## B$_{3}$PN$_{2}$ [Cmcm, No. 63]
AFQMC results
atomization energy per atom: 5.857 eV atom⁻¹

## Cu$_{2}$HgPbTe$_{4}$ [I-42m, No. 121]
PET-MAD-S 1.6 (machine-learned potential) results
enthalpy of formation: -0.2 eV atom⁻¹

## BaCa$_{2}$Br$_{6}$ [P-31m, No. 162], +2.4% [0001] uniaxial strain
PET-OMat-S (machine-learned potential) results
remark: without LO-TO splitting
maximum zone-center phonon frequency (no LO-TO splitting): 199 cm-1

## MoRu$_{2}$Ni [P-6m2, No. 187]
DFT-HSE06 results
frequency of the lowest Γ-point optical mode (negative values denote imaginary frequencies): 110.0 cm-1

## LaAu$_{2}$Zn$_{2}$B [P4/mmm, No. 123]
MACE-MPA-0 (machine-learned potential) results
bulk modulus: 95 GPa

## Ag$_{2}$PdSn [P4/mmm, No. 123]
optB88-vdW results
remark: doubtful: it includes the strain energy of another functional's geometry
E$_{mix}$ (ref. Pd$_{3}$Sn and Ag$_{3}$Sn, both Pm-3m): 0.660 meV atom⁻¹

## ZrTeHCl [R3m, No. 160]
r²SCAN+D3(BJ) results
frequency of the lowest Γ-point optical mode (negative values denote imaginary frequencies): 136.1 cm-1

## HfTi4Mn [P-1]
PET-OMat-S (machine-learned potential) results
mean atomic volume: 17 Å³/atom